Simulation summary

[PBEsol+DMFT] Ni₅Pt₂ [C2/m]: largest local d moment surviving at long times in the paramagnet = 0.329 Bohr magnetons, largest equal-time local magnetic moment of any d shell = 1.055 Bohr magnetons, quasiparticle mass renormalisation = 1.927
[PBEsol+DMFT] Fe7InN2 [Fm-3m], Ga substituting for In, 1 in 4: largest local d moment surviving at long times in the paramagnet = 2.789 Bohr magnetons, largest equal-time local magnetic moment of any d shell = 2.932 Bohr magnetons
[PBEsol+DMFT] I₆NbV [P3̄1m], neutral H interstitial, calculated in a cell of 24 atoms: largest local d moment surviving at long times in the paramagnet = 2.870 Bohr magnetons, largest equal-time local magnetic moment of any d shell = 3.065 Bohr magnetons
[PBEsol+DMFT] δ-HfN, Mn-on-Hf substitution, with 6.25% manganese: largest local d moment surviving at long times in the paramagnet = 4.552 Bohr magnetons, largest equal-time local magnetic moment of any d shell = 4.604 Bohr magnetons
[PBEsol+DMFT] AlCoRu [F4̄3m], neutral missing Co atom, calculated in a cell of 24 atoms: largest local d moment surviving at long times in the paramagnet = 1.129 Bohr magnetons, largest equal-time local magnetic moment of any d shell = 1.763 Bohr magnetons
[PBEsol+DMFT] As₂La₂O₂PdZn [P4̄m2], neutral missing O atom (site 2 of 2), calculated in a cell of 32 atoms: largest local d moment surviving at long times in the paramagnet = 0.045 Bohr magnetons, largest equal-time local magnetic moment of any d shell = 0.754 Bohr magnetons
[PBEsol+DMFT] η-Mn₃N₂ (remark: not the ground state): largest local d moment surviving at long times in the paramagnet = 4.090 Bohr magnetons, largest equal-time local magnetic moment of any d shell = 4.211 Bohr magnetons
[PBEsol+DMFT] HfNi₄P₂ [P4₂/mnm], neutral P antisite on the Ni site, calculated in a cell of 28 atoms: largest local d moment surviving at long times in the paramagnet = 0.063 Bohr magnetons, largest equal-time local magnetic moment of any d shell = 0.998 Bohr magnetons
[PBEsol+DMFT] ZrNiBi [F-43m], Fe substituting for Ni, 1 in 8: largest local d moment surviving at long times in the paramagnet = 0.151 Bohr magnetons, largest equal-time local magnetic moment of any d shell = 1.722 Bohr magnetons
[PBEsol+DMFT] CoCu [R3̄m]: largest local d moment surviving at long times in the paramagnet = 0.843 Bohr magnetons, largest equal-time local magnetic moment of any d shell = 1.621 Bohr magnetons, quasiparticle mass renormalisation = 2.262
[PBEsol+DMFT] CrMnSi₂Y [I4̄m2]: largest local d moment surviving at long times in the paramagnet = 1.925 Bohr magnetons, largest equal-time local magnetic moment of any d shell = 2.600 Bohr magnetons
[PBEsol+DMFT] Ir₂PdY₃ [Cmmm]: largest local d moment surviving at long times in the paramagnet = 0.000 Bohr magnetons, largest equal-time local magnetic moment of any d shell = 0.732 Bohr magnetons
[PBEsol+DMFT] CrRh [P4/mmm]: largest local d moment surviving at long times in the paramagnet = 0.755 Bohr magnetons, largest equal-time local magnetic moment of any d shell = 2.261 Bohr magnetons, quasiparticle mass renormalisation = 1.679
[PBEsol+DMFT] Ba₄NiO₈Sb [Cmmm], neutral missing O atom (next to 1 Sb), calculated in a cell of 28 atoms: largest local d moment surviving at long times in the paramagnet = 1.706 Bohr magnetons, largest equal-time local magnetic moment of any d shell = 1.802 Bohr magnetons
[PBEsol+DMFT] KCrS2 [P-3m1]: largest local d moment surviving at long times in the paramagnet = 3.144 Bohr magnetons, largest equal-time local magnetic moment of any d shell = 3.345 Bohr magnetons
[PBEsol+DMFT] HfN₂Ti₂ [Immm]: largest local d moment surviving at long times in the paramagnet = 0.087 Bohr magnetons, largest equal-time local magnetic moment of any d shell = 1.505 Bohr magnetons, quasiparticle mass renormalisation = 1.143